Formula & Symmetry & Case & Theory & Remark & Result \\
\hline
Au$_{5}$Sn & C2/m, No. 12 & - & GGA-PBEsol & - & mean distance from Au to its 12 nearest neighbours 2.936 Å \\
NaAsTe$_{2}$ & R$\bar{3}$m, No. 166 & - & vdW-DF-cx & - & elastic constant C13 17.05 GPa; elastic constant C33 39.85 GPa; elastic constant C44 16.57 GPa; Poisson's ratio (Hill average) 0.254; longitudinal speed of sound in a polycrystal 3.287 km/s; transverse speed of sound in a polycrystal 1.887 km/s \\
FrYSe$_{2}$ & R$\bar{3}$m, No. 166 & +1.6% strain applied along the [11$\bar{2}$0] axis & mBEEF & - & energy relative to the unstrained cell 1.289 meV/atom; uniaxial stress, positive in tension 0.863 GPa \\
Mn$_{3}$CoSn$_{8}$ & P422, No. 89 & - & GGA-PBEsol & doubtful & elastic constant C13 50.55 GPa; elastic constant C33 190.1 GPa; elastic constant C44 43.17 GPa; largest spin moment on one atom 2.743 μB; Poisson's ratio (Hill average) 0.243; longitudinal speed of sound in a polycrystal 4.428 km/s \\